First-principles data

bcc Mo(110) / 3 atomic planes of N-terminated rock-salt TiN(111) / fcc Cu(111) junction, listed from the bottom up, matched at 10:9:12 surface cells, strained by up to 1.9%, each crystal's close-packed rows turned from the last one's by 0° then 29° by DFT-PBEsol (remark: the same calculation in r2SCAN missed its lab check; an idealized interface) → Wad of the Mo(bottom)/TiN interface 8.47 J m⁻², Wa of the upper Cu/TiN interface 2.38 J m⁻²
amorphous In2O3, In atom (bonded to 5 O; 3.95 Å from the defect) at an O vacancy holding one H (charge -1; as H on metal; the missing O was bonded to 3 In; nearest metals In at 1.8 Å, In at 1.9 Å, In at 2.2 Å, In at 3.5 Å and In at 3.5 Å) by HSE06 on r2SCAN geometries (remark: such values missed their lab check, which had only other elements; a learned potential made the glass; it may ionize in a larger cell; metals trap two of the electrons, and in HSE06 such forms are almost never as stable as charge +1) → indium-115 quadrupolar coupling C_Q 237 MHz
amorphous SiO2 between TiN(001) electrodes with 1.7 more O per nm², N atom (bonded to 6 Ti at 2.09 to 2.13 Å; 4.2 Å into the electrode from the electrode's outer plane) in a stack by r2SCAN ΔSCF (remark: atoms' shifts narrowly missed their lab check; one small model of the interface) → N 1s binding energy relative to the Fermi level, calibrated to one measured line 397.22 eV, shift in N 1s binding energy from its average over the electrode's interior nitrogen atoms 0.00 eV
CNH2(ads) → CNH(ads) + H(ads) on the Rh(111) surface by optB88-vdW//rev-vdW-DF2 (remark: the same calculation in rev-vdW-DF2 missed its lab check) → barrier height from the adsorbed reactant to the transition state 1.42 eV
the reaction NH2* → NH* + H* on Mo/Si-terminated tetragonal MoSi2(110) by harmonic transition-state theory on r2SCAN+rVV10//rev-vdW-DF2 (remark: the same calculation in rev-vdW-DF2 missed its lab check on barriers; a much lower path may exist) → 200 °C forward rate constant, log10(k/s⁻¹) 2.2, 300 °C forward rate constant, log10(k/s⁻¹) 4.1, 400 °C forward rate constant, log10(k/s⁻¹) 5.5, base-10 logarithm of the per-site reverse rate constant in s⁻¹ at 300 °C and unit coverages -0.6
In-Ga-Zn oxide (amorphous, 2:1:3 metal atomic ratio), O atom (bonded to 3 In; to 4 In without the defect; 2.44 Å from the defect) at interstitial H (charge -1; as H on metal; nearest metals In at 1.8 Å, In at 2.5 Å, In at 2.9 Å, In at 3.2 Å and Zn at 3.3 Å) by HSE06 on r2SCAN geometries (remark: such values missed their lab check; a learned potential made the glass; usually not the lowest form at this charge) → ¹⁷O quadrupole coupling C_Q (eQV_zz/h) 5.54 MHz
Ge, Ru substitutional (Ru_Ge), neutral, 1e20 defects/cm³, 300 K, relaxation-time approximation by r2SCAN + T-matrix and Boltzmann transport (remark: this method missed its lab check) → frequency below which phonons carry 50% of the heat 1.3 THz, phonon mean free path at 50% cumulative thermal conductivity 480 nm
amorphous SiO2 with 4.1 OH/nm², reaction O-[C3H9Si]* + Hf(NO3)4 → O-Hf(NO3)3* + [C3H9Si]NO3 at a full inhibitor layer of (dimethylamino)trimethylsilane (bound by SiMe3(NMe2) + H* → SiC3H9* + C2H7N; 2.8 per nm²), less one molecule per cell,, 1.45 nm² cell by r2SCAN+rVV10 (remark: one patch of a glass that a learned potential made; the slab has a lower form) → shorter of the two reacting Si-O distances at the TS 2.78 angstrom, max of the two reacting Si-O distances at the TS 2.96 angstrom, TS Hf–O distance (reacting, shortest of 3) 2.16 angstrom, transition-state Hf···O separation, maximum of 3 reacting pairs 2.27 angstrom
unimolecular decomposition of S2Cl2 to 2 SCl in the gas phase, parent molecule: disulfur dichloride by B2GP-PLYP-D3(BJ)//ωB97X-D3(BJ) (remark: not checked against measurements) → D_0 2.58 eV
Mo(110) (clean surface), C atom (bonded to H and 2 C, and to 3 Mo of the surface) of intact adsorbed HfCp2Me2, coverage 0.89 per nm² by PBEsol ΔSCF on r2SCAN+rVV10 geometries (remark: its lab check passed, but had no case like this; partly dissociated, with a bond stretched by over 18%; at best metastable, as a reacted form is lower) → C 1s binding energy (referenced to the Fermi level, calibrated to one measured line) 285.01 eV
amorphous Ta2O5 with 4.7 OH/nm², bis(acetylacetonato)dicarbonylruthenium adsorbed, 1.27 nm² cell by transition-state theory on HSE06-D3(BJ)//r2SCAN+rVV10 (remark: not checked against measurements; crowded by its periodic images; one patch of a glass that a learned potential made; the slab has a lower form) → Arrhenius activation energy of molecular desorption at 250 °C 1.82 eV, log10 of the molecular desorption rate constant in s⁻¹ at 150 °C -0.3, log10 of the molecular desorption rate constant in s⁻¹ at 250 °C 3.8, log10 of the molecular desorption rate constant in s⁻¹ at 350 °C 6.6, log10 of the molecular desorption rate constant in s⁻¹ at 450 °C 8.6
antipolar orthorhombic (Pbca) Hf0.5Zr0.5O2 doped with 12.5 cat.% Sc, charge-compensated by oxygen vacancies on 3.12% of the O sites, stress-free, one quasi-random Hf14Zr14Sc4O62 cell by HSE06 on r2SCAN+rVV10 geometries (remark: not checked against measurements) → HOMO energy relative to the polar Pca2_1 phase, anion-aligned -0.09 eV, anion-aligned conduction band edge, with the polar Pca21 phase's conduction band edge as zero -0.08 eV
aqueous-phase reaction of F⁻ with GeH2(SiH3)-H (SiGe cluster model) that breaks the Ge-H bond, 3 further explicit waters, etchant at 1 mol/L, direct path with no adduct by r2SCAN-D4/SMD//B3LYP-D4 (remark: this method missed its lab check) → free energy of the pre-reaction complex with respect to the isolated reactants at 25 °C 33.2 kJ/mol, Gibbs energy of the activated complex minus that of the isolated reactants at 25 °C (Ge–F formation and Ge–H rupture with transfer of hydrogen) 162.6 kJ/mol, free energy of the product complex with respect to the isolated reactants at 25 °C 48.8 kJ/mol
transition state of the gas-phase abstraction Ru(CH3)Cp(CO)2 + H → Ru(CH2)Cp(CO)2 + H2, doublet path by ωB97X-D3(BJ) → length of the breaking C–H bond 1.36 angstrom, C-H Mayer bond order (breaking bond) 0.48, H–H distance of the bond being formed 0.95 angstrom, Mayer bond order of the forming H-H bond 0.48
(0001) LaF3 surface, reaction La(CH3)2* + F* + CH4(g) → La(CH3)3* + HF(g) at a top La atom (originally bonded to 9 F), 1.33 nm² cell by rev-vdW-DF2//r2SCAN+rVV10 (remark: not checked against measurements) → ligand uptake energy (negative = exothermic) 3.38 eV
cleavage of one Al–F bond in adsorbed Al(N(CH3)2)F2 to give adsorbed Al(N(CH3)2)F and F on Al-terminated RuAl(100) by optB88-vdW//rev-vdW-DF2 (remark: the same calculation in rev-vdW-DF2 missed its lab check) → barrier height from the adsorbed reactant to the transition state 1.07 eV, TS energy vs. gas-phase reactant -1.97 eV
substitutional Si on the Ti site in the Ti3AlC(001)/m-HfO2(001)/Ti3AlC(001) metal–insulator–metal stack, in the electrode's outer plane at interface 1, at a site bonded to 4 Al + 1 C + 1 O, 7.5×10¹³ per cm² by DFT-r2SCAN (remark: one site in one model; includes another atom's leaving its site; far spins add noise; not checked against measurements) → energy of formation with respect to silicon and hexagonal close-packed titanium, evaluated at the electrode Fermi level 1.66 eV
rutile TiO2, complex formed by a missing O atom and an Al-on-Ti substitution (v_O–Al_Ti), charge 0, spin 1/2, about C1 symmetry, nucleus: Ti with 6 O at 1.86 to 2.04 Å, 2.8 Å from the atom with the most spin by DD-PBE0 on HSE06 geometries (remark: hardly checked against measurements for such a metal; the orbital term is left out, and may be large) → titanium-47 axial hyperfine parameter b, defined by A∥ = a + 2b 3.10 MHz
(100)-oriented Si0.5Ge0.5 with every surface dimer passivated as Si–OH and Ge–H, on alternate sides of the dimer row, etch step (*Ge)(*GeH)(*Si)Si(OH) + HCl(g) → (*Ge)(*GeH)SiCl(OH) + *SiH (HCl breaking the Si-Si back bond), at the Si that starts bonded to O at 1.66, Si at 2.36, Ge at 2.40 and Ge at 2.47 Å, whose 2.36 Å bond breaks, 1.22 nm² cell by transition-state theory on HSE06-D3(BJ)//r2SCAN+rVV10 with a ωB97M-V cluster correction (remark: r2SCAN+rVV10 missed its lab check on barriers; a lower path may exist; one random arrangement of the alloy) → log10 of the reaction rate per free site in s⁻¹ from the gas phase at 1 Torr and 25 °C -17.4, log10 of the reaction rate per free site in s⁻¹ from the gas phase at 1 Torr and 250 °C -9.0, log10 of the reaction rate per free site in s⁻¹ from the gas phase at 1 Torr and 600 °C -4.4, common logarithm of the rate coefficient in s⁻¹ for crossing the barrier from the adsorbed state at 25 °C -14.5, common logarithm of the rate coefficient in s⁻¹ for crossing the barrier from the adsorbed state at 250 °C -2.9, common logarithm of the rate coefficient in s⁻¹ for crossing the barrier from the adsorbed state at 600 °C 3.2
the reaction PH3* → PH2* + H* on Ni/Si-terminated NiSi(111) by harmonic transition-state theory on rev-vdW-DF2 (remark: this method missed its lab check on barriers) → 200 °C forward rate constant, log10(k/s⁻¹) 9.8, 300 °C forward rate constant, log10(k/s⁻¹) 10.3, 400 °C forward rate constant, log10(k/s⁻¹) 10.6, base-10 logarithm of the per-site reverse rate constant in s⁻¹ at 300 °C and unit coverages 2.9, log10 γ at 300 °C, γ = reaction probability per gas-surface collision -0.1
Al0.25Ga0.75N/Si3N4 heterostructure formed on the polar surfaces of Al0.25Ga0.75N, N atom (bonded to 3 Si at 1.65 to 1.76 Å; 3.0 Å from the defect's centre; 5.5 Å into the amorphous Si3N4 from the interface at the metal face (0001) of Al0.25Ga0.75N) at an N vacancy (charge +1; 3.4 Å into the amorphous Si3N4 from the interface at the metal face (0001) of Al0.25Ga0.75N) in a stack by HSE06 ΔSCF (remark: atoms' shifts narrowly missed their lab check; one small model of the interface; includes this model's interface dipole) → N 1s core-level shift (CLS) from the mean binding energy inside the Al0.25Ga0.75N in the absence of the defect 0.47 eV
otherwise H-covered Si(001)-2×1 with unrebonded SB steps, reaction SiH2Cl* + H* → SiH2* + HCl(g) (elimination from an adsorbed fragment; the group's Cl leaves with the other site's H) at two neighbouring atoms of a step's edge (Si-SiH2Cl and Si-H), 4.73 nm² cell by r2SCAN+rVV10 (remark: not checked against measurements; a lower path may exist; the path's product lies well above the lowest) → backward barrier from the adsorbed products 0.03 eV, overall barrier height, largest energy difference between any state and a later, higher one, counting desorption 3.33 eV
gaseous B(OEt), name: ethoxoboron by B2GP-PLYP-D3(BJ)//ωB97X-D3(BJ) (remark: not checked against measurements) → vertical ionization potential 8.92 eV, adiabatic ionisation energy 8.60 eV, AEA to a weakly bound anionic complex of fragments 0.89 eV, vertical electron detachment energy of the weakly bound anionic fragment complex 2.64 eV
gas-phase TaCl5···SiH(CH3)3 adduct formed prior to ligand exchange to TaHCl4 and SiCl(CH3)3, singlet by PW6B95-D3(BJ)//ωB97X-D3(BJ) (remark: not checked against measurements) → relative enthalpy at 298 K (vs. separated reactants) -49.6 kJ/mol
an isolated pair of neutral N and Cs atoms, lowest electronic state found, spin-unrestricted by scalar-relativistic r2SCAN → ⟨S²⟩ value at R = 1.8 Å 0.00, ⟨S²⟩ value at R = 2 Å 2.01, ⟨S²⟩ value at R = 2.2 Å 2.01
the reaction CH3CH2OH* + F* → CH3CH2O* + HF* on Ir(111) precovered with 11.6 F per nm², 1.03 nm² cell by RPBE//rev-vdW-DF2 (remark: only an estimate, as no saddle converged) → activation energy relative to the separately adsorbed reactants 0.29 eV, transition-state energy relative to that on the clean surface, both referenced to the gas phase -0.45 eV
amorphous In-Zn mixed oxide with a molar In-to-Zn ratio of 1:3, Zn atom (bonded to 4 O; 2.85 Å from the defect) at an O vacancy holding one H (charge +1; as H on metal; the missing O was bonded to 3 In and 1 Zn; nearest metals Zn at 2.0 Å, In at 2.1 Å, In at 2.2 Å, In at 2.7 Å and Zn at 2.8 Å) by DFT-r2SCAN (remark: such values missed their lab check; a learned potential made the glass; the sign means little, as η is near 1) → QCC C_Q for Zn-67 17.3 MHz, quadrupolar asymmetry 0.94
amorphous In-Ga-Zn oxide (In:Ga:Zn = 1:4:1), O atom (bonded to 3 Ga; to 3 Ga and 1 Zn without the defect; 3.92 Å from the defect) at interstitial H (charge -1; as a hydroxyl; nearest metals Ga at 2.4 Å, Ga at 2.5 Å, In at 2.6 Å, Ga at 2.7 Å and In at 2.9 Å) by DFT-r2SCAN (remark: such values missed their lab check; a learned potential made the glass; metals trap two of the electrons, and in HSE06 such forms are almost never as stable as charge +1; includes a lasting rearrangement of the glass) → ¹⁷O quadrupole coupling C_Q (eQV_zz/h) 4.15 MHz, quadrupolar asymmetry 0.58
[Bi(CH3N5)(OH)(H2O)4]²⁺ in aqueous solution, pentagonal pyramidal, singlet, ligand bound by 1 ring N, protonated at ring N; ligand, in any protonation state: 5-aminotetrazolate by B3LYP-D4/C-PCM with 12 explicit outer waters → mean length of the bonds between Bi and the ligand's endocyclic N 2.487 angstrom, average Bi–OH bond length 2.138 angstrom, average Bi–OH₂ bond length 2.539 angstrom, total number of HBs donated to the outer solvating waters 9, total number of HBs accepted from the outer solvating waters 6
zinc-blende GaP (space group F-43m), interstitial Ga, charge 0, spin 1/2, about Cs symmetry, nucleus: P with 4 Ga at 2.30 to 2.38 Å, 2.3 Å from the atom with the most spin by PBEsol on HSE06 geometries (remark: this charge is never the stable one; the state is in doubt; the isotropic part lacks core polarization; in a test radical the isotropic part was over 25% off the all-electron value) → ³¹P isotropic hyperfine interaction a_iso 120 MHz, dipolar ³¹P hyperfine coupling T (A∥ = A_iso + 2T) 15.9 MHz
LuSi (space group No. 63), 0.2 at.% excess Lu by RPBE + dilute-defect thermodynamics (remark: the same calculation in r2SCAN missed its lab check on diffusion in compounds) → effective diffusion activation energy along [100] at 300 °C, Lu vacancy mechanism, sum of formation and migration energies 5.57 eV, Q_eff ∥ a (300 °C, Lu antisite-vacancy pair, formation + migration) 3.12 eV, Ea,eff(Lu_i, ∥a, 300 °C), formation plus migration 5.76 eV, Ea,eff(Si_i, ∥a, 300 °C), formation plus migration 6.08 eV
AlN, N antisite on the Al site (N_Al), in its lowest form at each charge by DD-r2SCAN (remark: not checked against measurements) → lowest principal value of the force dipole tensor at defect charge q = +1, Fermi level at the top of the valence band (positive when it dilates the crystal) -16.3 eV, second-largest principal value of the elastic dipole tensor Pij at q = +1 with the Fermi level at the valence band edge (positive sign for expansion) -10.4 eV, maximum eigenvalue of the elastic dipole tensor Pij for q = +1 and EF = E_VBM (positive = expansive) 2.8 eV